Computed values

brannerite-type ZnV2O6, -3.6% uniaxial deformation along [010]
functional: r2SCAN
remark: doubtful
mean electron mass: 2.04 m_e

SnGeSi2O8 (space group Cmm2), -3% biaxial (001) strain at constant perpendicular cell length
functional: r2SCAN
mean electron mass: 0.37 m_e

HfZrO4 (space group P-4m2)
functional: LDA
mean electron mass: 0.83 m_e

Pb2ZrSnO6 (space group I4/m)
functional: optB88-vdW
mean electron mass: 0.32 m_e

RbAgI2 (space group P-3m1)
functional: r2SCAN
mean electron mass: 0.26 m_e

AlIn2N3 (space group P-3m1)
functional: PBE
mean electron mass: 0.12 m_e

HfSiO4 (space group P21), -3% biaxial strain in the (001) plane
functional: PBEsol
mean electron mass: 0.65 m_e

Zn3S2Se (space group P3m1), +4.5% equibiaxial strain in (0001)
functional: r2SCAN
mean electron mass: 0.16 m_e

PbZnSSe (space group P3m1), +1.5% uniaxial strain along [1-100], other dimensions held
functional: PBE+D3(BJ)
remark: doubtful: the gap is so narrow that the bands may be inverted
mean electron mass: 0.12 m_e

AgPS3 (space group C2/m)
functional: PBE
mean electron mass: 1.42 m_e

Ni2TiO4 (space group Fd-3m)
functional: r2SCAN
mean electron mass: 2.20 m_e

CdHgZn2S4 (space group P3m1), pressurized to 6 GPa
functional: r²SCAN+D3(BJ)
mean electron mass: 0.16 m_e

Ba2SrTi3O9 (space group Cmmm), pressurized to 10 GPa
functional: PW91
mean electron mass: 0.55 m_e

Mg2TiGeO6 (space group R3), +2.4% equibiaxial strain in (0001)
functional: PBEsol
mean electron mass: 1.28 m_e

BaSc2SnO6 (space group R32)
functional: PBEsol
mean electron mass: 0.39 m_e

InScAlN3 (space group P21)
functional: RPBE
mean electron mass: 0.46 m_e